DFT results

When a Ga atom (bonded to 4 O; 3.64 Å from the defect) at an O vacancy holding two H (charge +2; as one H on metal and a hydroxyl; the missing O was bonded to 2 In and 1 Zn; nearest metals In at 2.0 Å, Zn at 2.5 Å, Zn at 2.8 Å, Zn at 3.7 Å and Ga at 4.0 Å) in amorphous InGaZnO4 with a low mass density of 4.75 g cm⁻³ is calculated with r²SCAN (remark: such values missed their lab check; a learned potential made the glass; includes a lasting rearrangement of the glass), the C_Q(⁷¹Ga) is -11.7 MHz and the asymmetry parameter η of the electric field gradient tensor is 0.63.